Formula; Case; Functional; Remark; Result
Ca-doped InSb (F-43m, 4.5×10²⁰ cm⁻³, 3.12% of In sites substituted); periodic array of neutral dopants, at the undoped r2SCAN+rVV10 lattice, no spin-orbit coupling; r2SCAN meta-GGA; not checked against measurements; "hole Fermi energy measured down from the top of the valence band 0.173 eV; E_C − E_F 0.362 eV"
InSb (F-43m) with C on 6.25% of the Sb sites (9.0×10²⁰ cm⁻³); periodic array of neutral dopants, at the undoped r2SCAN+rVV10 lattice, no spin-orbit coupling; LAK on r2SCAN geometries; "not checked against measurements; the doped cell's gap is inverted"; "hole Fermi energy measured down from the top of the valence band 0.263 eV; E_C − E_F 0.244 eV"
Si3Ge (space group P-4m2) in which B replaces 0.521% of the Si atoms (1.9×10²⁰ cm⁻³); ordered alloy, periodic array of neutral dopants, site beside 4 Si, at the undoped r2SCAN lattice, site symmetry -42m, no spin-orbit coupling; TASK on r2SCAN geometries; "not checked against measurements; another form is close in energy, and other methods may prefer it"; VBM position above E_F in the charged, jellium-compensated undoped cell with the same hole count 0.138 eV